DFT results

crystal	space group	system	method	remark	substitution energy [eV]
YSc2In3N6	Pmm2	Ge substituting for In (site 1 of 3), 1 in 6	MACE-MPA-0 (machine-learned potential)	-	0.66
V8Ru	I4/mmm	Nb substituting for V (next to 2 Ru and 6 V), 1 in 24	PET-OMat-S (machine-learned potential)	-	0.39
Ag2ZnSiTe4	I-42m, No. 121	gallium dopant on a silicon site, 1/5 substitution	r2SCAN+SOC	doubtful	-0.86
Cu2ZnSiSTe3	Cm, No. 8	selenium dopant on a tellurium site (site 1 of 2), 1/12 substitution	r2SCAN+D3(BJ)-ATM	-	-0.37